Cd<sub>4</sub>ZnS<sub>3</sub>Se<sub>2</sub> (space group No. 71) by DFT (PBEsol) (remark: doubtful: the cell and its end members may not have kept one structure) → ΔE<sub>mix</sub> vs. Immm Cd<sub>5</sub>S<sub>3</sub>Se<sub>2</sub> and Immm Zn<sub>5</sub>S<sub>3</sub>Se<sub>2</sub> 16.17 meV atom⁻¹